First-principles data

Formula  Space group  Case  Functional  E(compound) − E(competing-phase mixture) in PBEsol [meV atom⁻¹]
CuLuTe2  P3m1  compare: mixture  PBEsol against the same mixture  36
CrBeZn2N4  I-4  compare: mixture  PBEsol against the same mixture  26
La2O2I  P4/nmm  compare: mixture  PBEsol against the same mixture  42
KNi2S3  R-3m  compare: mixture  PBEsol against the same mixture  5
CuZrSi2  P4/nmm  compare: mixture  PBEsol against the same mixture  19
Al3Nb5B  P63/mcm  compare: mixture  PBEsol against the same mixture  28
Fe(OH)2  P-3m1  compare: mixture  PBEsol against the same mixture  205
Al2BeC2  Pnma  compare: mixture  PBEsol against the same mixture  32
Ni7Ta7B2P5  Amm2  compare: mixture  PBEsol against the same mixture  23
Ni3Mg5Li2O10  P-1  compare: mixture  PBEsol against the same mixture  28
LiAlC2O6  R-3  compare: mixture  PBEsol against the same mixture  -60
Fr2GeRnF6  I4/mmm  compare: mixture  PBEsol against the same mixture  28
TlSc3B  Pm-3m  compare: mixture  PBEsol against the same mixture  99
C-type AlP3O9  -  compare: mixture  PBEsol against the same mixture  -90
ordered HgSe0.25S0.75  Pm  compare: mixture  PBEsol against the same mixture  39
La2H3Se  P-3m1  compare: mixture  PBEsol against the same mixture  35